Calculated properties

| compound | case | theory | remark | result |
|---|---|---|---|---|
| Pmmm KAuO2(011) on P63/m Ba4Ta2O9(10-12) | - | r2SCAN+rVV10 | - | work of separation 0.60 J/m²; shortest distance across 2.57 Å; interface dipole 0.61 eV |
| N in place of As at the interface of Al0.25Ga0.75As on GaAs(001) | 1.56×10¹⁴ per cm² | HSE06 | - | energy relative to the main interface site (in place of As, in the interior of GaAs) 0.34 eV; energy relative to the main interface site (in place of As, in the first atomic layer of Al0.25Ga0.75As) 0.00 eV; energy relative to the main interface site (in place of As, in the interior of Al0.25Ga0.75As) 0.01 eV |
| TaB₂/InGaP₂(001) interface | - | r2SCAN | - | interface energy 0.93 J/m² |
| TbMg(111) (Pm3̄m)/ScBO₃(101̄1) (R3̄c) | - | r2SCAN+rVV10 | - | shortest distance across 2.12 Å; interface dipole 0.43 eV |
| MgGeP₂(001) (I4̄2d)/SrO₂(001) (I4/mmm) | - | r2SCAN+rVV10 | - | work of separation 2.25 J/m²; shortest distance across 1.59 Å; interface dipole 1.94 eV |
| PtTe2 on AlGaN2(000-1) | - | r2SCAN with HSE06 band edges | this method failed its lab check | electron barrier 2.58 eV; hole barrier 1.60 eV |
| MgGeP₂(001) (I4̄2d)/ZnSnAs₂(100) (I4̄2d) heterostructure | - | r2SCAN+rVV10 with HSE06 band edges | not checked against measurements | valence offset (film less substrate) -0.82 eV; conduction offset (film less substrate) 0.62 eV |
| WSe₂ monolayer/Sc₀.₆Zr₀.₄O₁.₇ interface | - | dielectric-dependent PBE0 | a learned potential made the glass; this method failed its lab check | computed insulator gap 5.636 eV |
| R3m NiS(02-21) on Pm-3m Ca3PN(110) | - | r2SCAN+rVV10 with HSE06 band edges | this method failed a lab check: a barrier's change between two metals on one substrate | electron barrier 1.62 eV; hole barrier 0.00 eV |
| I4/mmm TiH2(101) on Fm-3m BaO(100) | - | r2SCAN+rVV10 | this method failed a lab check: work of separation | work of separation 0.92 J/m² |
| LiGa(111) (Fd3̄m) contact on Cu₂ZnGeS₄(001) (I4̄2m) | - | r2SCAN+rVV10 with HSE06 band edges | this method failed a lab check: a barrier's change between two metals on one substrate | electron barrier 0.46 eV; hole barrier 1.20 eV |
| YB₁₂(110) (Fm3̄m)/InNbO₄(110) (P2/c) | - | r2SCAN+rVV10 | - | shortest distance across 1.46 Å; interface dipole -0.99 eV |
| WC/β-Ga₂O₃(100) interface | - | r2SCAN | - | interface energy 2.04 J/m² |
| AgInSe₂(101) (I4̄2d)/CdSnAs₂(101) (I4̄2d) heterostructure, lattice match 2 | - | r2SCAN+rVV10 with HSE06 band edges | this method missed its lab check | valence offset (film less substrate) -0.92 eV; conduction offset (film less substrate) -0.22 eV |
| Fm-3m K2Te(110) on F-43m CdTe(110) | - | r2SCAN+rVV10 | - | work of separation 0.42 J/m²; shortest distance across 2.83 Å; interface dipole -1.48 eV |
| MoSe₂ bilayer | - | r2SCAN+rVV10 | - | normal stiffness 70.4 GPa/nm; shear stiffness 23.6 GPa/nm; gap between the layers' outermost nuclei 3.245 Å |